First-principles data

Formula  Case  Functional  Remark  Et − Ev (0/-1), GaN [eV]
Si dangling bond with three N back-bonds plus an added S atom near the interface between Si3N4 and the polar faces of GaN  1.0 Å deep in a-Si3N4 on N-face GaN (000-1), interface 2  DFT-HSE06  one site in one model; a metastable level; a lower structure may be missing; the passivant also bonds to other atoms; this method missed its lab check  1.66